Computed values

* gas-phase oxidative addition WCp2 + HI → WHCp2I: ωB97X-D3(BJ) Hirshfeld charge of W in the first reactant 0.20 e, length of the reacting I–H bond in the second reactant 1.61 Å, I–H Mayer bond order in the second reactant (reacting bond) 0.99, q(I) (Hirshfeld, second reactant) -0.06 e
* gas-phase oxidative addition WCp2 + GeH4 → WH(GeH3)Cp2: ωB97X-D3(BJ) Hirshfeld charge of W in the first reactant 0.20 e, length of the reacting Ge–H bond in the second reactant 1.53 Å, Ge–H Mayer bond order in the second reactant (reacting bond) 0.96, q(Ge) (Hirshfeld, second reactant) 0.24 e